crystal; space group; method; result
Ga1 Ge2 La1; P-3m1; r²SCAN; magnetic moment per atom 0.0 Bohr magnetons per atom
As4 S1; Cmcm; HSE; theoretical minimum direct energy gap 1.12 eV